First-principles data

compound; case; theory; remark; d(Gd–Si) for the 2 closest Si neighboring Gd or its starting site [Å]; longitudinal force constant between Gd and each of the 2 nearest Si atoms neighboring it or its starting site [eV/Å²]; d(Gd–C) for the 4 closest C neighboring Gd or its starting site [Å]; longitudinal force constant between Gd and each of the 4 nearest C atoms neighboring it or its starting site [eV/Å²]; distance r(Gd–Si) to the 3rd–4th nearest Si (counting atoms neighbouring Gd or its initial position) [Å]; Gd–Si bond-stretching force constant (3rd to 4th closest Si atoms among the neighbours of Gd and of its original site) [eV/Å²]
beta-silicon carbide; Gd incorporated on the C sublattice, relaxed off-site Gd configuration, +3 charge state; PBEsol; from a small supercell, whose images affect the defect strongly; 2.47; 13.5; 2.53; 2.8; 2.78; 6.5